the transition state of the gas-phase ligand exchange CoCl2 + SiH(CH3)3 → CoHCl + SiCl(CH3)3, quartet path / ωB97X-D3(BJ) / bond-breaking Co···Cl distance: 2.24 Å / MBO of the breaking Co–Cl bond: 0.65 / bond-breaking Si···H distance: 1.77 Å / MBO of the breaking Si–H bond: 0.40 / r(Co–H) for the bond being formed: 1.63 Å / Mayer bond order of the developing cobalt–hydrogen bond: 0.55